Ba$_2$CuPaS$_5$ in Cmc2$_1$
functional: r²SCAN+rVV10 shifted to the HSE06 gap
refractive index n$_a$ at 589 nm: 2.72
refractive index n along [010] at λ = 589 nm: 2.80
refractive index along the c axis at 589 nm: 2.54

Ti3ZnGa4 in Pmna
functional: r²SCAN
g(E$_F$): 0.48 per eV per atom

In$_7$Bi$_5$ in Cm
functional: r²SCAN+rVV10
g(E$_F$): 0.44 per eV per atom

Sr$_2$RhPdBi$_2$ in Ibam
functional: r²SCAN+rVV10
density of states at the Fermi level with spin-orbit coupling: 0.71 per eV per atom

CaSn(PO$_4$)$_2$ in P$\bar{3}$
functional: r²SCAN
15 component of the elastic stiffness tensor in Voigt notation: 6.3 GPa

Na2CaPuBr8 in P2/m
functional: r²SCAN+rVV10
effective density of states in the valence band at 300 K: 4.5e+20 cm^-3
splitting between the top valence band and the next same-spin band: 0.17 eV
energy spacing ΔE between the α- and β-spin valence-band tops: 0.02 eV

Ca$_2$Mg$_3$Ag in P6$_3$/mmc
functional: r²SCAN
volume-specific absorption cross-section σ$_{abs}$/V of a small sphere in H₂O (400–700 nm): 37 μm²/μm³
volume-specific absorption cross-section σ$_{abs}$/V of a small sphere in H₂O (700–1350 nm): 3.0 μm²/μm³

Ba$_2$Au$_7$Ge in P$\bar{4}$m2
functional: r²SCAN
reflectivity at 450 nm: 53 %
reflectivity at 550 nm: 61 %
reflectivity at 633 nm: 58 %
reflectivity at 650 nm: 58 %

CsRbIrF$_6$ in P312
functional: r²SCAN
effective mass of conduction electrons within the a–b plane: 49 mₑ
m$_e$*[001]: 16 mₑ

SrCoNiGe$_2$ in I$\bar{4}$m2
functional: r²SCAN
remark: metallic, and in good metals electrons carry most of the heat
bulk-to-shear modulus ratio: 1.41
P-wave velocity V$_P$: 4.60 km/s
transverse acoustic velocity: 2.77 km/s
Debye sound velocity v$_D$: 3.07 km/s
Debye temperature T$_D$: 349 K
κ$_{ph}$,min: 0.83 W m⁻¹ K⁻¹

Tl$_3$(B$_{12}$H$_{12}$)Cl in R$\bar{3}$m
functional: r²SCAN
valence-band separation E$_{v1}$ − E$_{v2}$: 0.00 eV

C$_{11}$H$_{12}$N$_2$O$_3$S in P$\bar{1}$
functional: r²SCAN + SOC
magnitude of the valence-band spin splitting: 0.00 meV
spin-splitting parameter α of the valence band: 0.00 eV Å
conduction band spin-splitting energy: 0.00 meV
linear spin-splitting coefficient of the conduction band: 0.00 eV Å